At the GGA-PBEsol level, monoclinic Ga₆AsSb₅ (space group Cm, no. 8) ((001) plane strained biaxially by +0.5%) shows a volume of 27.7 Å³/atom.
At the GGA-PBEsol level, a free-standing 2D crystal of Sb₂SeTe₂ (uniaxial strain εxx = -1.5%, x ∥ shortest lattice vector) (remark: doubtful) shows a CBM depth below vacuum of 4.08 eV.
At the MACE-MPA-0 (machine-learned potential) level, tetragonal CrFe₂Co₂Ni₇ (space group P-4m2, no. 115) shows a lowest optical-branch frequency at the BZ center (negative for an imaginary mode) of 112.0 cm⁻¹.
At the r²SCAN level, tetragonal NaAgHgTe₂ (space group P-4m2, no. 115) (remark: doubtful: it includes the strain energy of another functional's geometry) shows an E_f of -0.38 eV/atom.
According to GGA-PBEsol, tetragonal KNaFeF₄ (space group I4mm, no. 107) has an a-axis length of 4.131 Å, a c lattice constant of 12.10 Å, a ρ of 3.119 g/cm³, an average nearest-neighbour interatomic distance of 2.118 Å, a distance from potassium to the closest atom in its first coordination shell of 2.429 Å and a longest center-to-vertex distance in the K coordination polyhedron of 2.939 Å.
At the r²SCAN level, tetragonal Cd₄SnS₃Te₂ (space group I4mm, no. 107) (in the Pb₄SnS₃Te₂ lattice) shows an average nearest-neighbour interatomic distance of 2.598 Å and a Cd-site bond length averaged over the 6 nearest neighbours of 2.999 Å.
According to GGA-PBEsol, V4Al2CO (space group P-3m1) has a volume of 11.4 Å³/atom.
At the HSE06@PBE level, a sheet of WMoS2Te2 (+3% biaxial strain in its plane) shows a theoretical smallest valence-to-conduction band gap at the same k-point of 1.314 eV.